Simulation summary

[MACE-MPA-0 (machine-learned potential)] In4S3Se3 in C2, As substituting for Se (site 2 of 2), 1 in 9: substitution energy E_sub = 1.21 eV
[r²SCAN] Ta6CrRu in I4/mmm, (100) surface, 8.9 Å film: surface energy per unit area = 2.86 J m⁻²
[r²SCAN] TiRuFeAl in F-43m, cubic: wavenumber of the lowest-lying optical phonon at the Brillouin zone centre (negative if imaginary) = 112.4 cm⁻¹
[r2SCAN+D3(BJ)] ZrPdIn2 in P4/mmm, (110) surface, 9.1 Å film: work function = 4.18 eV
[HSE12] α-cristobalite BeF2 in P41212, (001) surface, 8.3 Å film: VBM depth below vacuum = 11.51 eV
[SevenNet-l3i5 (machine-learned potential)] ordered Si0.5Sn0.5(10-10) slab in P-3m1, trigonal, 3.7 Å thick hydrogen-passivated film: γ (relative to bulk and molecular H2) = 0.385 J m⁻²
[RS-DDH] ZrTiGe2O8 in Cmm2, B substituting for Ge (site 1 of 2), 1 in 4 (remark: doubtful: the moment doesn't fit the electron count, so bands are partly filled on this k-mesh): calculated widest gap in the density of states around EF = 3.412 eV, calculated gap between the highest occupied and lowest unoccupied levels = 0.000 eV, net spin magnetic moment per cell = 0.750 μB, largest local magnetic moment (spin contribution) = 0.228 μB
[HSE] chalcopyrite CdSiSb2: arithmetic mean of the Voigt and Reuss shear moduli = 27.35 GPa, Young's modulus (Voigt–Reuss–Hill average) = 69.83 GPa, elastic constant C11 = 78.91 GPa, elastic constant C12 = 38.52 GPa, elastic constant C13 = 40.55 GPa, elastic constant C33 = 72.07 GPa
[DFT-LDA] ScCoBN(100) slab in P4/nmm, tetragonal, 9.9 Å thin film: DOS within ~0.2 eV of EF = 0.474 states/eV per atom
[r2SCAN+D3(BJ)-ATM] Cu2RhSe4 in P2/m, (001) surface, 17.1 Å film: DOS within ~0.2 eV of EF = 0.377 states/eV per atom
[rev-vdW-DF2] TaWN(100) slab in P4/nmm, tetragonal, 9.2 Å thin film: work function = 4.11 eV
[GGA-PBEsol] AgCu4Al3 in P3m1, (11-20) surface, 4.1 Å film: work function = 4.46 eV
[r²SCAN] MgHf2Ti3Ni6 in Immm, orthorhombic: calculated density = 8.464 g/cc, average nearest-neighbor distance = 2.560 Å, a-axis length = 4.275 Å, length of lattice vector b = 6.210 Å, cell length c = 12.96 Å, average distance from Ti to its 8 nearest neighbors = 2.578 Å
[HSE03] BaLaF5 in C2/c, monoclinic: calculated widest gap in the density of states around EF = 8.980 eV, calculated gap between the highest occupied and lowest unoccupied levels = 8.980 eV
[r²SCAN] Ge3Si2C in I-4m2, tetragonal: a-axis length = 3.696 Å, cell length c = 15.81 Å, calculated density = 4.397 g/cc, average nearest-neighbor distance = 2.238 Å, minimum interatomic distance excluding H atoms = 2.137 Å
[r2SCAN+D3(BJ)] zirconium(IV) telluride in R-3m, rhombohedral, atomically thin sheet, 1L: average nearest-neighbor distance = 2.907 Å, distance between the outermost atomic planes = 3.538 Å, a-axis length = 3.996 Å
[HISS] zirconium disulphide(001) slab in Fd-3m, cubic, 5.1 Å thin film: calculated band-gap energy = 2.60 eV [experiment: bulk ZrS2 (P-3m1): band gap 1.7 eV]
[HSE06+D3(BJ)] HfTiSSe3 in P3m1, I substituting for Se (site 6 of 6), 1 in 18: DOS within ~0.4 eV of EF = 0.236 states/eV per atom
[r2SCAN+D4] tetragonal cerium dicarbide(110) slab in I4/mmm, tetragonal, 10.5 Å thin film: calculated band-gap energy = 0.00 eV [experiment: bulk CeC2 (CaC2 type, I4/mmm): band gap 0 eV (metallic, no gap)]
[HSE] PdCuZnAl(110) slab in P4mm, tetragonal, 10.7 Å thin film (remark: doubtful: it includes the strain energy of another functional's geometry): surface energy per unit area = 1.25 J m⁻²
[GGA-PBEsol] YPtAg, (010) film, about 14 Å thick (on the ordered crystal's own axes): a-axis length = 4.496 Å, length of lattice vector b = 5.546 Å, average nearest-neighbor distance = 2.779 Å, distance between the outermost atomic planes = 12.65 Å
[DFT-LDA] kotulskite (palladium monotelluride), (11-20) facet, 12.5 Å thin film: work function = 4.97 eV
[DFT-LDA] YPo(001) slab in Fm-3m, cubic, 15.6 Å thin film: calculated band-gap energy = 0.00 eV
[HSE] ordered In0.5Al0.5S(100) slab in C2, monoclinic, 15.0 Å thin film: VBM depth below vacuum = 4.92 eV